First-principles data

crystal & system & functional & remark & E_a(vacancy hop) − E_a(Ir self-hop), from barrier difference minus vacancy binding [eV] \\
\hline
Li_Ir substitutional defect in amorphous Ir45Ta55 & mean over sites & DFT-r2SCAN & this method missed its lab check; a learned potential made the glass; only 1 site gave a value; sites were chosen for an easy hop of the host's atom & 0.17 \\